| Compound | Symmetry | System | Functional | Remark | Result |
|---|---|---|---|---|---|
| the reaction CNH2* → NH2* + C* on Co/Si-terminated CoSi(100) | - | - | harmonic transition-state theory on r2SCAN+rVV10//rev-vdW-DF2 | the same calculation in rev-vdW-DF2 missed its lab check on barriers; the slab's lower magnetic state isn't used | log10 k_f(200 °C) in s⁻¹ -1.1; log10 k_f(300 °C) in s⁻¹ 1.3; log10 k_f(400 °C) in s⁻¹ 3.0 |
| a-In–Ga–Zn–O with cation ratio In:Ga:Zn = 1:3:2 | - | Zn atom (bonded to 4 O; 3.64 Å from the defect) at an O vacancy holding one H (charge -1; as H on metal; the missing O was bonded to 1 In, 1 Ga and 2 Zn; nearest metals Ga at 1.5 Å, Zn at 1.9 Å, Zn at 2.6 Å, In at 2.7 Å and Ga at 3.6 Å) | r2SCAN | such values missed their lab check; a learned potential made the glass; it may ionize in a larger cell; metals trap two of the electrons, and in HSE06 such forms are almost never as stable as charge +1 | ⁶⁷Zn quadrupolar coupling constant C_Q 40.2 MHz; quadrupolar asymmetry 0.67 |
| cyclo[CH(SiCl2)CHCHCHCH] adsorbed on Si-terminated hexagonal MoSi2(10-11) | - | - | rev-vdW-DF2 | some starts fell apart, so it may be short-lived | total net Bader charge summed over the adsorbate atoms -1.42 e; adsorption-induced work function change at a coverage of one adsorbate per 1.07 nm² -0.18 eV; highest adsorbate normal-mode frequency (harmonic approximation) 3104 cm-1 |
| otherwise clean Si(001)-2×1 | - | band of the Si-H stretch of SiH bonded to three Si (2 modes per cell) at the reacting site before the step H* + H* → H2(g) (at the two atoms of one dimer (Si-H and Si-H)), 2.4 nm² cell | PBEsol | - | intensity-weighted centroid of the harmonic frequencies 2098 cm-1 |
| CuAl2 | I4/mcm | free-standing 1.84 nm thick (110) film, 17 atomic layers, both faces Al-terminated and cut 1.35 Å above the next Al layer, with 4.9 H atoms/nm² adsorbed in an ordered layer on the top face, 300 K, current along [1-1-1] | r2SCAN | not checked against measurements | Sharvin conductance per width G_Sh/W at a Fermi-level offset of -0.2 eV 15.8 G₀/nm; Sharvin conductance per width G_Sh/W at a Fermi-level offset of -0.1 eV 15.2 G₀/nm; Sharvin conductance per width G_Sh/W at a Fermi-level offset of +0.1 eV 15.2 G₀/nm; Sharvin conductance per width G_Sh/W at a Fermi-level offset of +0.2 eV 14.9 G₀/nm |
| β-Si3N4 | - | point defect Al_{i} | r2SCAN | the guest may have taken a host atom's site; may be far off, from a poor partition | Bader charge of the Al atom in charge state 0 2.52 e; Bader charge of the Al atom in charge state -1 2.52 e |
| α-cristobalite SiO2(101) surface with 4.9 single silanol groups per nm² | - | band of the bend of OH bonded to Si (2 modes per cell) at the reacting site after the step O-H* + Si(nPr)Cl3 → O-SiCl3* + C3H8, computational cell 1.6 nm² in area | PBEsol | such values missed their lab check in r2SCAN+rVV10; the product may have lower forms; less sure, as it couples to atoms that were held | intensity-weighted centroid of the harmonic frequencies 869 cm-1 |
| EtCp adsorbed on Mo(110) | - | - | rev-vdW-DF2 | - | total net Bader charge summed over the adsorbate atoms -0.98 e; adsorption-induced work function change at a coverage of one adsorbate per 1.12 nm² -0.78 eV; highest adsorbate normal-mode frequency (harmonic approximation) 3044 cm-1 |